Calculated properties

Calculations on ZrMoCu6 (Pmm2) with WC yield a DOS near EF (about ±0.2 eV) of 0.432 states/eV per atom.
With DFT-LDA, we obtain for CK (F-43m) a DOS near EF (about ±0.2 eV) of 3.257 states/eV per atom, a mean Fermi speed of 0.957 10⁵ m/s and a structural energy difference relative to the I41/acd form of 2865 meV/atom.